Computed values

## In4AlP4Sb (space group R3m)
vdW-DF3-opt1 results
heat of formation: -0.20 eV/atom

## ordered AgTe0.25S1.75 (space group P1, triclinic), biaxially strained by +1.2% in the (001) plane
DD-RSH-CAM results
calculated VBM–CBM gap: 2.65 eV

## Y2Sc3N5 (space group C2/m, monoclinic)
HSE results
calculated VBM–CBM gap: 1.00 eV

## Ti2NSb (space group R3m, rhombohedral)
GGA-PBEsol results
average DOS within approximately ±0.2 eV of the Fermi level: 0.523 states/eV per atom
mean magnitude of the group velocity on the Fermi surface: 4.601 10⁵ m/s
Hill shear modulus: 71.72 GPa
E_Hill: 186.9 GPa
stiffness matrix element C11: 241.6 GPa
stiffness matrix element C12: 142.6 GPa

## SrAuF5 (space group P-1, triclinic)
HSE results
atomic volume: 18.8 Å3/atom

## Ga5SbAs4 (space group I-4m2)
PET-MAD-S 1.6 (machine-learned potential) results
Hill shear modulus: 38.45 GPa
E_Hill: 95.00 GPa
stiffness matrix element C11: 117.2 GPa
stiffness matrix element C12: 20.49 GPa
stiffness matrix element C13: 42.01 GPa
stiffness matrix element C33: 95.12 GPa

## AuRhIn2 (space group P4/mmm, tetragonal)
GGA-PBEsol results
lowest ω_opt(Γ) (< 0 if imaginary): 17.45 1/cm

## Ta2Sn (space group P63/mmc, hexagonal), in the unit cell of Ta2Al
LDA (VWN) results
average DOS within approximately ±0.2 eV of the Fermi level: 0.742 states/eV per atom